Computed values

Formula, Case, Method, Remark, Result
a-In-Zn-O (cation ratio In:Zn = 1:1), "O atom (neighbours Zn at 1.91 Å (which has 4 O), Zn at 2.00 Å (4 O), Zn at 2.01 Å (4 O), In at 2.13 Å (4 O); 2.89 Å from the defect) at an O vacancy (charge 0; the missing O was bonded to 1 In and 2 Zn; nearest metals Zn at 1.4 Å, Zn at 1.7 Å, In at 1.9 Å, Zn at 3.4 Å and Zn at 3.5 Å), 1 eV line broadening, absolute energy scale set by the measured peak of ZnO", r²SCAN with a full core hole, such values missed their lab check; a learned potential made the glass, O K-edge absorption onset at a cross section of 0.25 Mb 532.33 eV; centroid energy of the O K-edge absorption spectrum between 528 and 548 eV 538.66 eV; O K-edge XANES peak energy (peak 1 of 2) 534.8 eV; O K-edge absorption peak energy (2nd of 2 peaks) 537.5 eV
"amorphous mixed oxide of indium, gallium and zinc in the atomic proportions 2:3:1", "O atom (neighbours Ga at 1.89 Å (which has 5 O), In at 2.12 Å (5 O), In at 2.34 Å (6 O), In at 2.42 Å (4 O); 2.52 Å from the defect) at an O vacancy (charge 0; the missing O was bonded to 2 In, 1 Ga and 1 Zn; nearest metals In at 1.9 Å, Ga at 2.2 Å, Zn at 2.4 Å, In at 2.8 Å and Ga at 3.5 Å), 1 eV line broadening, absolute energy scale set by the measured peak of ZnO", r²SCAN with a full core hole, such values missed their lab check; a learned potential made the glass, "O K-edge absorption onset at a cross section of 0.25 Mb 531.52 eV; centroid energy of the O K-edge absorption spectrum between 528 and 548 eV 538.35 eV; O K-edge XANES peak energy (peak 1 of 4) 533.0 eV; O K-edge absorption peak energy (2nd of 4 peaks) 538.1 eV; E_peak (O K-edge absorption, peak 3 of 4) 540.5 eV; O K-edge NEXAFS peak position (4th of 4) 546.7 eV"
a-Ga-Zn-O (cation ratio Ga:Zn = 1:1), "O atom (neighbours Ga at 1.81 Å (which has 4 O), Ga at 1.92 Å (5 O), Zn at 1.94 Å (4 O)), melt-quench model no. 3, without defects, 1 eV smearing, energy calibration from the experimental ZnO peak position", r²SCAN with half a core hole, such values missed their lab check; a learned potential made the glass, "O K-edge absorption onset at a cross section of 0.25 Mb 532.40 eV; centroid energy of the O K-edge absorption spectrum between 528 and 548 eV 539.21 eV; O K-edge XANES peak energy (peak 1 of 3) 534.9 eV; O K-edge absorption peak energy (2nd of 3 peaks) 536.5 eV; E_peak (O K-edge absorption, peak 3 of 3) 539.2 eV"
a-Ga-Zn-O (cation ratio Ga:Zn = 5:1), "O atom (neighbours Ga at 1.82 Å (which has 4 O), Zn at 1.99 Å (5 O), Zn at 2.04 Å (6 O), Ga at 2.29 Å (5 O)), melt-quench model no. 3, without defects, 1 eV smearing, energy calibration from the experimental ZnO peak position", r²SCAN with half a core hole, such values missed their lab check; a learned potential made the glass, O K-edge absorption onset at a cross section of 0.25 Mb 532.30 eV; centroid energy of the O K-edge absorption spectrum between 528 and 548 eV 539.17 eV; O K-edge XANES peak energy (peak 1 of 2) 534.9 eV; O K-edge absorption peak energy (2nd of 2 peaks) 540.9 eV
"amorphous mixed oxide of indium, gallium and zinc in the atomic proportions 1:1:2", "O atom (neighbours Zn at 1.92 Å (which has 4 O), Zn at 1.97 Å (4 O), Zn at 2.01 Å (4 O), In at 2.29 Å (6 O)), melt-quench model no. 6, without defects, 1 eV smearing, energy calibration from the experimental ZnO peak position", LAK with a full core hole on r²SCAN geometries, such values missed their lab check; a learned potential made the glass, O K-edge absorption onset at a cross section of 0.25 Mb 531.73 eV; centroid energy of the O K-edge absorption spectrum between 528 and 548 eV 538.64 eV; O K-edge XANES peak energy (peak 1 of 2) 534.2 eV; O K-edge absorption peak energy (2nd of 2 peaks) 537.2 eV
a-In-Ga-O (cation ratio In:Ga = 2:1), "O atom (neighbours Ga at 2.01 Å (which has 5 O), In at 2.14 Å (5 O), In at 2.15 Å (6 O), In at 2.37 Å (6 O)), melt-quench model no. 4, without defects, 1 eV smearing, energy calibration from the experimental ZnO peak position", LAK with a full core hole on r²SCAN geometries, such values missed their lab check; a learned potential made the glass, "O K-edge absorption onset at a cross section of 0.25 Mb 531.84 eV; centroid energy of the O K-edge absorption spectrum between 528 and 548 eV 538.59 eV; O K-edge XANES peak energy (peak 1 of 3) 533.3 eV; O K-edge absorption peak energy (2nd of 3 peaks) 537.4 eV; E_peak (O K-edge absorption, peak 3 of 3) 540.5 eV"
a-InGaZnO₄ (cooling rate 3 K/ps), "O atom (neighbours Ga at 1.82 Å (which has 4 O), Zn at 1.90 Å (4 O), Zn at 1.94 Å (4 O)), melt-quench model no. 7, without defects, 1 eV smearing, energy calibration from the experimental ZnO peak position", r²SCAN with half a core hole, such values missed their lab check; a learned potential made the glass, "O K-edge absorption onset at a cross section of 0.25 Mb 532.53 eV; centroid energy of the O K-edge absorption spectrum between 528 and 548 eV 539.22 eV; O K-edge XANES peak energy (peak 1 of 3) 534.3 eV; O K-edge absorption peak energy (2nd of 3 peaks) 537.0 eV; E_peak (O K-edge absorption, peak 3 of 3) 542.3 eV"
"amorphous mixed oxide of indium, gallium and zinc in the atomic proportions 2:1:3", "O atom (neighbours Ga at 1.81 Å (which has 4 O), Zn at 2.01 Å (4 O), Zn at 2.09 Å (4 O), Zn at 2.13 Å (5 O)), melt-quench model no. 5, without defects, 1 eV smearing, energy calibration from the experimental ZnO peak position", LAK with a full core hole on r²SCAN geometries, such values missed their lab check; a learned potential made the glass, "O K-edge absorption onset at a cross section of 0.25 Mb 532.06 eV; centroid energy of the O K-edge absorption spectrum between 528 and 548 eV 538.42 eV; O K-edge XANES peak energy (peak 1 of 3) 534.3 eV; O K-edge absorption peak energy (2nd of 3 peaks) 536.0 eV; E_peak (O K-edge absorption, peak 3 of 3) 537.9 eV"
amorphous In-Ga-Zn oxide (In:Ga:Zn = 3:1:2), "O atom (neighbours Ga at 1.87 Å (which has 4 O), Zn at 1.97 Å (4 O), In at 2.13 Å (5 O)), defect-free, quenched sample 5, 1 eV broadening, energy scale calibrated to ZnO's measured peak", LAK with a full core hole on r²SCAN geometries, such values missed their lab check; a learned potential made the glass, "O K-edge absorption onset at a cross section of 0.25 Mb 531.98 eV; centroid energy of the O K-edge absorption spectrum between 528 and 548 eV 538.50 eV; O K-edge XANES peak energy (peak 1 of 4) 534.3 eV; O K-edge absorption peak energy (2nd of 4 peaks) 536.0 eV; E_peak (O K-edge absorption, peak 3 of 4) 539.0 eV; O K-edge NEXAFS peak position (4th of 4) 546.1 eV"
a-In-Zn-O (cation ratio In:Zn = 1:2), "O atom (neighbours Zn at 1.92 Å (which has 4 O), Zn at 1.97 Å (4 O), Zn at 1.99 Å (4 O), In at 2.22 Å (6 O); 3.55 Å from the defect) at an O vacancy (charge 0; the missing O was bonded to 4 Zn; nearest metals Zn at 1.6 Å, Zn at 1.7 Å, Zn at 1.8 Å, Zn at 2.4 Å and Zn at 3.4 Å), 1 eV line broadening, absolute energy scale set by the measured peak of ZnO", LAK with a full core hole on r²SCAN geometries, such values missed their lab check; a learned potential made the glass, "O K-edge absorption onset at a cross section of 0.25 Mb 531.98 eV; centroid energy of the O K-edge absorption spectrum between 528 and 548 eV 538.47 eV; O K-edge XANES peak energy (peak 1 of 3) 533.8 eV; O K-edge absorption peak energy (2nd of 3 peaks) 535.9 eV; E_peak (O K-edge absorption, peak 3 of 3) 538.3 eV"
"amorphous mixed oxide of indium, gallium and zinc in the atomic proportions 10:1:1", "O atom (of a hydroxyl; neighbours In at 2.14 Å (which has 5 O), In at 2.17 Å (6 O); H at 0.966 Å; 0.97 Å from the defect) at interstitial H (charge +1; as a hydroxyl; nearest metals In at 2.8 Å, Zn at 2.8 Å, In at 2.9 Å, Ga at 3.4 Å and In at 3.7 Å), 1 eV line broadening, absolute energy scale set by the measured peak of ZnO", r²SCAN with half a core hole, such values missed their lab check; a learned potential made the glass; includes a lasting rearrangement of the glass, "O K-edge absorption onset at a cross section of 0.25 Mb 533.33 eV; centroid energy of the O K-edge absorption spectrum between 528 and 548 eV 539.67 eV; O K-edge XANES peak energy (peak 1 of 4) 535.8 eV; O K-edge absorption peak energy (2nd of 4 peaks) 537.6 eV; E_peak (O K-edge absorption, peak 3 of 4) 539.4 eV; O K-edge NEXAFS peak position (4th of 4) 543.6 eV"
"amorphous mixed oxide of indium, gallium and zinc in the atomic proportions 3:2:1", "O atom (neighbours Ga at 1.83 Å (which has 4 O), In at 2.10 Å (6 O), In at 2.20 Å (6 O)), melt-quench model no. 2, without defects, 1 eV smearing, energy calibration from the experimental ZnO peak position", r²SCAN with half a core hole, such values missed their lab check; a learned potential made the glass, "O K-edge absorption onset at a cross section of 0.25 Mb 531.97 eV; centroid energy of the O K-edge absorption spectrum between 528 and 548 eV 538.48 eV; O K-edge XANES peak energy (peak 1 of 3) 534.4 eV; O K-edge absorption peak energy (2nd of 3 peaks) 538.3 eV; E_peak (O K-edge absorption, peak 3 of 3) 540.9 eV"